amorphous InGaZnO_x (In/Ga/Zn molar ratio 1/1/2), O atom (bonded to 1 In, 1 Ga and 2 Zn at 1.96 to 2.28 Å), no defects, quench #6 by r2SCAN with semicore states (remark: such values missed their lab check; a learned potential made the glass) -> oxygen-17 quadrupolar coupling C_Q -2.68 MHz
amorphous-phase InGaZnO4, O atom (bonded to 1 In, 1 Ga and 3 Zn; 3.21 Å from the defect) at an O vacancy holding two H (charge +2; as one H on metal and a hydroxyl; the missing O was bonded to 1 Ga and 3 Zn; nearest metals Zn at 1.8 Å, Zn at 1.9 Å, Zn at 2.7 Å, Ga at 3.1 Å and In at 3.4 Å) by HSE06 on r2SCAN geometries (remark: such values missed their lab check; a learned potential made the glass) -> oxygen-17 quadrupolar coupling C_Q -2.87 MHz
a-GaZnO (Ga:Zn = 2:1), O atom (bonded to 3 Ga at 1.83 to 1.98 Å) (the higher in coupling of 2 such), no defects, quench #2 by LAK on r2SCAN geometries (remark: such values missed their lab check; a learned potential made the glass) -> oxygen-17 quadrupolar coupling C_Q 5.34 MHz
amorphous In2O3, O atom (bonded to 3 In; to 4 In without the defect; 1.98 Å from the defect) at an O vacancy (charge 0; the missing O was bonded to 4 In; nearest metals In at 1.8 Å, In at 2.2 Å, In at 2.9 Å, In at 3.0 Å and In at 3.1 Å) by HSE06 on r2SCAN geometries (remark: such values missed their lab check; a learned potential made the glass; it may ionize in a larger cell; includes a lasting rearrangement of the glass) -> oxygen-17 quadrupolar coupling C_Q -3.82 MHz
amorphous-phase Ga2O3, O atom (bonded to 4 Ga; to 3 Ga without the defect; 2.72 Å from the defect) at an O vacancy holding one H (charge +1; as H on metal; the missing O was bonded to 3 Ga; nearest metals Ga at 1.7 Å, Ga at 1.8 Å, Ga at 2.4 Å, Ga at 3.0 Å and Ga at 3.1 Å) by HSE06 on r2SCAN geometries (remark: such values missed their lab check; a learned potential made the glass; includes a lasting rearrangement of the glass) -> oxygen-17 quadrupolar coupling C_Q 3.29 MHz
amorphous InGaZnO_x (In/Ga/Zn molar ratio 5/1/6), O atom (bonded to 3 In and 1 Zn at 2.06 to 2.32 Å), no defects, quench #4 by LAK on r2SCAN geometries (remark: such values missed their lab check; a learned potential made the glass) -> oxygen-17 quadrupolar coupling C_Q -2.89 MHz
amorphous InGaZnO_x (In/Ga/Zn molar ratio 2/1/1), O atom (bonded to 2 In and 1 Ga; 2.95 Å from the defect) at interstitial H (charge -1; as H on metal; nearest metals Zn at 1.6 Å, In at 1.8 Å, In at 3.2 Å, In at 3.4 Å and Ga at 3.5 Å) by HSE06 on r2SCAN geometries (remark: such values missed their lab check; a learned potential made the glass; usually not the lowest form at this charge; includes a lasting rearrangement of the glass) -> oxygen-17 quadrupolar coupling C_Q 6.01 MHz
a-GaZnO (Ga:Zn = 1:1), O atom (bonded to 2 Ga and 1 Zn; 3.73 Å from the defect) at an O vacancy holding one H (charge -1; as H on metal; the missing O was bonded to 2 Ga and 1 Zn; nearest metals Ga at 1.9 Å, Zn at 1.9 Å, Ga at 2.4 Å, Zn at 3.2 Å and Ga at 3.3 Å) by LAK on r2SCAN geometries (remark: such values missed their lab check; a learned potential made the glass; metals trap two of the electrons, and in HSE06 such forms are almost never as stable as charge +1) -> oxygen-17 quadrupolar coupling C_Q 5.34 MHz
a-InGaO (In:Ga = 3:1), O atom (bonded to 4 In at 2.10 to 2.45 Å), no defects, quench #4 by DFT-r2SCAN (remark: such values missed their lab check; a learned potential made the glass) -> oxygen-17 quadrupolar coupling C_Q 4.56 MHz, quadrupole asymmetry parameter η 0.60
amorphous InGaZnO_x (In/Ga/Zn molar ratio 1/3/6), O atom (bonded to 1 In, 1 Ga and 2 Zn; 3.05 Å from the defect) at an O vacancy holding one H (charge -1; as H on metal; the missing O was bonded to 1 In and 2 Zn; nearest metals Zn at 1.8 Å, In at 2.1 Å, Zn at 2.8 Å, Zn at 2.8 Å and Zn at 3.0 Å) by HSE06 on r2SCAN geometries (remark: such values missed their lab check; a learned potential made the glass; it may ionize in a larger cell; metals trap two of the electrons, and in HSE06 such forms are almost never as stable as charge +1) -> oxygen-17 quadrupolar coupling C_Q -2.38 MHz
amorphous InGaZnO_x (In/Ga/Zn molar ratio 4/2/3), O atom (bonded to 1 In, 1 Ga and 2 Zn at 1.87 to 2.20 Å), no defects, quench #4 by r2SCAN with semicore states (remark: such values missed their lab check; a learned potential made the glass; the sign means little, as η is near 1) -> oxygen-17 quadrupolar coupling C_Q -2.14 MHz
amorphous Ga-Zn oxide (Ga:Zn = 5:1), O atom (bonded to 2 Ga and 1 Zn at 1.85 to 2.04 Å), defect-free, quenched sample 2 by DFT-r2SCAN (remark: such values missed their lab check; a learned potential made the glass; the sign means little, as η is near 1) -> oxygen-17 quadrupolar coupling C_Q 4.19 MHz, quadrupole asymmetry parameter η 0.94
a-InZnO (In:Zn = 2:1), O atom (bonded to 3 In and 1 Zn; 3.59 Å from the defect) at an O vacancy holding one H (charge +1; as H on metal; the missing O was bonded to 3 In and 1 Zn; nearest metals Zn at 2.2 Å, In at 2.2 Å, In at 2.3 Å, In at 2.3 Å and Zn at 3.4 Å) by LAK on r2SCAN geometries (remark: such values missed their lab check; a learned potential made the glass) -> oxygen-17 quadrupolar coupling C_Q 3.18 MHz
amorphous In-Ga-Zn oxide (In:Ga:Zn = 3:2:1), O atom (bonded to 1 In, 1 Ga and 1 Zn at 1.81 to 2.13 Å), defect-free, quenched sample 2 by DFT-r2SCAN (remark: such values missed their lab check; a learned potential made the glass) -> oxygen-17 quadrupolar coupling C_Q -5.20 MHz, quadrupole asymmetry parameter η 0.81
amorphous In-Ga oxide (In:Ga = 1:1), O atom (bonded to 2 In and 1 Ga at 1.84 to 2.19 Å), defect-free, quenched sample 3 by HSE06 on r2SCAN geometries (remark: such values missed their lab check; a learned potential made the glass; the sign means little, as η is near 1) -> oxygen-17 quadrupolar coupling C_Q 5.35 MHz
amorphous InGaZnO_x (In/Ga/Zn molar ratio 4/1/1), O atom (bonded to 3 In and 1 Zn at 1.97 to 2.43 Å), no defects, quench #1 by r2SCAN with semicore states (remark: such values missed their lab check; a learned potential made the glass) -> oxygen-17 quadrupolar coupling C_Q 1.47 MHz
amorphous InGaZnO_x (In/Ga/Zn molar ratio 2/3/1), O atom (bonded to 2 Ga and 1 Zn; 2.83 Å from the defect) at interstitial H (charge +1; as a hydroxyl; nearest metals Ga at 2.4 Å, Ga at 2.5 Å, Ga at 2.8 Å, Ga at 2.8 Å and In at 3.2 Å) by DFT-r2SCAN (remark: such values missed their lab check; a learned potential made the glass) -> oxygen-17 quadrupolar coupling C_Q 6.39 MHz, quadrupole asymmetry parameter η 0.23
amorphous InGaZnO_x (In/Ga/Zn molar ratio 2/1/2), O atom (bonded to 1 In, 1 Ga and 1 Zn at 1.88 to 2.09 Å), no defects, quench #1 by HSE06 on r2SCAN geometries (remark: such values missed their lab check; a learned potential made the glass) -> oxygen-17 quadrupolar coupling C_Q 4.45 MHz
amorphous In-Ga-Zn oxide (In:Ga:Zn = 1:1:4), O atom (bonded to 1 In, 1 Ga and 1 Zn; 2.95 Å from the defect) at interstitial H (charge -1; as H on metal; nearest metals In at 1.8 Å, In at 2.0 Å, Zn at 3.0 Å, Zn at 3.0 Å and Zn at 3.2 Å) by LAK on r2SCAN geometries (remark: such values missed their lab check; a learned potential made the glass; usually not the lowest form at this charge; includes a lasting rearrangement of the glass) -> oxygen-17 quadrupolar coupling C_Q 4.71 MHz
amorphous InGaZnO_x (In/Ga/Zn molar ratio 3/1/1), O atom (bonded to 1 In, 1 Ga and 1 Zn at 1.92 to 2.16 Å), no defects, quench #2 by LAK on r2SCAN geometries (remark: such values missed their lab check; a learned potential made the glass) -> oxygen-17 quadrupolar coupling C_Q 3.71 MHz
amorphous InGaZnO_x (In/Ga/Zn molar ratio 2/2/1), O atom (neighbours Ga at 1.84 Å (which has 4 O), Ga at 1.87 Å (4 O), Ga at 1.88 Å (4 O); 2.75 Å from the defect) at interstitial H (charge -1; as H on metal; nearest metals Ga at 1.8 Å, Zn at 1.9 Å, In at 2.0 Å, Ga at 3.3 Å and Zn at 3.7 Å) by HSE06 on r2SCAN geometries (remark: such values missed their lab check; a learned potential made the glass; usually not the lowest form at this charge) -> oxygen-17 quadrupolar coupling C_Q 5.49 MHz, quadrupole asymmetry parameter η 0.10
amorphous InGaZnO_x (In/Ga/Zn molar ratio 1/3/2), O atom (bonded to 2 Ga and 1 Zn; 2.72 Å from the defect) at interstitial H (charge +1; as a hydroxyl; nearest metals Ga at 2.3 Å, Zn at 2.4 Å, Zn at 2.7 Å, Zn at 2.7 Å and Ga at 3.2 Å) by LAK on r2SCAN geometries (remark: such values missed their lab check; a learned potential made the glass) -> oxygen-17 quadrupolar coupling C_Q 3.32 MHz
amorphous InGaZnO_x (In/Ga/Zn molar ratio 1/4/1), O atom (bonded to 2 Ga and 1 Zn at 1.82 to 1.97 Å), no defects, quench #2 by LAK on r2SCAN geometries (remark: such values missed their lab check; a learned potential made the glass) -> oxygen-17 quadrupolar coupling C_Q 4.61 MHz